DFT results

| crystal | symmetry | system | theory | remark | substitution energy [eV] |
|---|---|---|---|---|---|
| In | I4/mmm | Zn substituting for In, 1 in 27 | r2SCAN | - | 0.49 |
| Al6P4AsSb | Cm | Si substituting for P (site 2 of 4), 1 in 12 | PBE | doubtful: it includes the strain energy of another functional's geometry | 2.11 |
| GaAlO3 | R-3 | Pb_{Al}, 1 in 8 | PBE | - | 7.68 |
| GeSi2N4 | Imma | S_{N} (next to 1 Ge and 3 Si), 1 in 16 | PBE | - | 3.41 |